DFT results

rev-vdW-DF2 gives the band of the Si-O stretch of O bonded to La and Si (one mode per cell) at the reacting site after the step La-O-H* + HfCl4 → La-O-HfCl3* + HCl (earlier: LaCp3 binds at O-H and loses Cp as CpH, then H2O replaces the grafted group's Cp with OH, releasing CpH (twice)) on hydroxylated α-cristobalite SiO2(101) (single silanols, 4.9 OH/nm²) (supercell cross-section 1.6 nm²) (remark: the product may have lower forms) an average length of the stretching bonds of 1.600 angstrom.